First-principles data

## In4Al2NAs5 (space group P3m1), at 4.5 gigapascals
TASK results
remark: doubtful: so small a gap may close between the k-points
strong-absorption onset (α = 10 μm⁻¹): 2.951 eV
optical reflectivity at a wavelength of 589 nm: 24.97 %
optical constant n at 589 nm: 2.982
absorption index k at 589 nm: 0.198
optical constant n at 193 nm: 2.049
absorption index k at 193 nm: 2.489

## Sr2OTe (space group P4/nmm), at 2 gigapascals
MS2 results
strong-absorption onset (α = 10 μm⁻¹): 3.350 eV
optical reflectivity at a wavelength of 589 nm: 17.61 %
optical constant n at 589 nm: 2.446
absorption index k at 589 nm: 0.001
optical constant n at 193 nm: 1.942
absorption index k at 193 nm: 1.697

## In3Al3P2As4 (space group P3m1)
r2SCAN results
strong-absorption onset (α = 10 μm⁻¹): 2.452 eV
optical reflectivity at a wavelength of 589 nm: 31.62 %
optical constant n at 589 nm: 3.557
absorption index k at 589 nm: 0.203
optical constant n at 193 nm: 1.360
absorption index k at 193 nm: 2.605

## arsenic trifluoride (space group Ama2)
HLE17 results
strong-absorption onset (α = 10 μm⁻¹): 6.624 eV
optical reflectivity at a wavelength of 589 nm: 3.789 %
optical constant n at 589 nm: 1.483
absorption index k at 589 nm: 0.000
optical constant n at 193 nm: 2.004
absorption index k at 193 nm: 0.005

## yttrium(III) selenide (space group P-3m1), sheared by +2.25% between the [1-100] and [0001] axes
GW (G0W0 from PBEsol) results
strong-absorption onset (α = 10 μm⁻¹): 2.877 eV
optical reflectivity at a wavelength of 589 nm: 26.81 %
optical constant n at 589 nm: 3.147
absorption index k at 589 nm: 0.000
optical constant n at 193 nm: 2.171
absorption index k at 193 nm: 2.182

## Hf2ZrSiSe8 (space group P-42m)
HSE06 results
strong-absorption onset (α = 10 μm⁻¹): 2.157 eV
optical reflectivity at a wavelength of 589 nm: 34.58 %
optical constant n at 589 nm: 3.804
absorption index k at 589 nm: 0.425
optical constant n at 193 nm: 1.915
absorption index k at 193 nm: 2.171

## Ag2HgSiS4 (space group Pmn21), -1.5% equibiaxial strain in (001)
evGW0@r²SCAN results
strong-absorption onset (α = 10 μm⁻¹): 3.041 eV
optical reflectivity at a wavelength of 589 nm: 21.53 %
optical constant n at 589 nm: 2.730
absorption index k at 589 nm: 0.047
optical constant n at 193 nm: 2.455
absorption index k at 193 nm: 1.460

## Te2O2SeS (space group Pm), -1% biaxial strain in the (001) plane
rev-vdW-DF2 results
remark: doubtful: it relaxed to a cell whose proportions differ from the given one's by over 8%
strong-absorption onset (α = 10 μm⁻¹): 1.873 eV
optical reflectivity at a wavelength of 589 nm: 46.89 %
optical constant n at 589 nm: 5.053
absorption index k at 589 nm: 1.191
optical constant n at 193 nm: 1.051
absorption index k at 193 nm: 1.502

## BeHgZnS3 (space group Imm2)
HSE06 results
strong-absorption onset (α = 10 μm⁻¹): 3.338 eV
optical reflectivity at a wavelength of 589 nm: 19.84 %
optical constant n at 589 nm: 2.607
absorption index k at 589 nm: 0.000
optical constant n at 193 nm: 2.876
absorption index k at 193 nm: 1.131

## K2CdGeSe4 (space group I-4)
TPSSh results
strong-absorption onset (α = 10 μm⁻¹): 3.139 eV
optical reflectivity at a wavelength of 589 nm: 17.42 %
optical constant n at 589 nm: 2.433
absorption index k at 589 nm: 0.000
optical constant n at 193 nm: 2.045
absorption index k at 193 nm: 1.631

## RaPtCl6 (space group R-3m), +1.5% biaxial strain in the (0001) plane, other dimensions held
MN12-SX results
strong-absorption onset (α = 10 μm⁻¹): 3.982 eV
optical reflectivity at a wavelength of 589 nm: 11.95 %
optical constant n at 589 nm: 2.057
absorption index k at 589 nm: 0.000
optical constant n at 193 nm: 1.698
absorption index k at 193 nm: 1.049

## M'-type lutetium tantalate, +0.75% equibiaxial strain in (010)
HSE06 results
strong-absorption onset (α = 10 μm⁻¹): 6.136 eV
optical reflectivity at a wavelength of 589 nm: 12.44 %
optical constant n at 589 nm: 2.090
absorption index k at 589 nm: 0.000
optical constant n at 193 nm: 3.024
absorption index k at 193 nm: 0.454

## In4AlP3As2 (space group Imm2)
r2SCAN results
strong-absorption onset (α = 10 μm⁻¹): 2.310 eV
optical reflectivity at a wavelength of 589 nm: 33.14 %
optical constant n at 589 nm: 3.683
absorption index k at 589 nm: 0.320
optical constant n at 193 nm: 1.372
absorption index k at 193 nm: 2.505

## palladium platinum cadmium oxide (Pd2PtCd2O8) (space group C2/m), in the unit cell of Pd2PtZn2O8
HSE06 results
strong-absorption onset (α = 10 μm⁻¹): 3.125 eV
optical reflectivity at a wavelength of 589 nm: 21.57 %
optical constant n at 589 nm: 2.734
absorption index k at 589 nm: 0.000
optical constant n at 193 nm: 2.413
absorption index k at 193 nm: 1.881

## lead aluminum zirconium oxide (PbAl2ZrO6) (space group Amm2)
TASK results
strong-absorption onset (α = 10 μm⁻¹): 5.507 eV
optical reflectivity at a wavelength of 589 nm: 11.42 %
optical constant n at 589 nm: 2.021
absorption index k at 589 nm: 0.000
optical constant n at 193 nm: 2.722
absorption index k at 193 nm: 0.738

## IrAsTe (space group Pca21), -2.25% strain applied along the [010] axis
HSE06 results
strong-absorption onset (α = 10 μm⁻¹): 2.482 eV
optical reflectivity at a wavelength of 589 nm: 39.27 %
optical constant n at 589 nm: 4.355
absorption index k at 589 nm: 0.077
optical constant n at 193 nm: 2.130
absorption index k at 193 nm: 2.601

## cesium lithium rhodium fluoride (Cs2LiRhF6) (space group Fm-3m), in the unit cell of Rb2LiRhF6
r²SCANh results
strong-absorption onset (α = 10 μm⁻¹): 6.887 eV
optical reflectivity at a wavelength of 589 nm: 6.596 %
optical constant n at 589 nm: 1.691
absorption index k at 589 nm: 0.000
optical constant n at 193 nm: 2.040
absorption index k at 193 nm: 0.073

## 2H-tungsten ditelluride
rev-vdW-DF2 results
strong-absorption onset (α = 10 μm⁻¹): 1.372 eV
optical reflectivity at a wavelength of 589 nm: 47.21 %
optical constant n at 589 nm: 4.776
absorption index k at 589 nm: 1.682
optical constant n at 193 nm: 1.639
absorption index k at 193 nm: 2.056

## CaFeSb2O6 (space group R3)
PBEsol results
strong-absorption onset (α = 10 μm⁻¹): 0.252 eV
optical reflectivity at a wavelength of 589 nm: 24.02 %
optical constant n at 589 nm: 2.722
absorption index k at 589 nm: 0.690
optical constant n at 193 nm: 1.866
absorption index k at 193 nm: 1.310

## Li6PO5I (space group F-43m)
r²SCAN0 results
strong-absorption onset (α = 10 μm⁻¹): 8.704 eV
optical reflectivity at a wavelength of 589 nm: 6.230 %
optical constant n at 589 nm: 1.665
absorption index k at 589 nm: 0.000
optical constant n at 193 nm: 1.864
absorption index k at 193 nm: 0.000

## Ag3CuS2 (space group I41/a), -1.6% biaxial strain in the (001) plane
DD-r²SCANH results
strong-absorption onset (α = 10 μm⁻¹): 2.541 eV
optical reflectivity at a wavelength of 589 nm: 28.80 %
optical constant n at 589 nm: 3.306
optical constant n at 193 nm: 1.969
absorption index k at 193 nm: 1.664

## lime (calcium oxide)
DD-RSH-CAM results
strong-absorption onset (α = 10 μm⁻¹): 7.412 eV
optical reflectivity at a wavelength of 589 nm: 7.341 %
optical constant n at 589 nm: 1.743
absorption index k at 589 nm: 0.000
optical constant n at 193 nm: 1.976
absorption index k at 193 nm: 0.000
experimental value: refractive index = 1.8396 (cubic, single crystal, at 589 nm, 298 K)

## SiCl3 (space group R-3), at 0.5 GPa
HSEsol results
strong-absorption onset (α = 10 μm⁻¹): 6.433 eV
optical reflectivity at a wavelength of 589 nm: 7.336 %
optical constant n at 589 nm: 1.743
absorption index k at 589 nm: 0.000
optical constant n at 193 nm: 2.406
absorption index k at 193 nm: 0.123

## copper niobium oxide (CuNbO3) (space group P21/c)
r2SCAN results
strong-absorption onset (α = 10 μm⁻¹): 1.576 eV
optical reflectivity at a wavelength of 589 nm: 33.37 %
optical constant n at 589 nm: 3.043
absorption index k at 589 nm: 1.387
optical constant n at 193 nm: 2.046
absorption index k at 193 nm: 1.443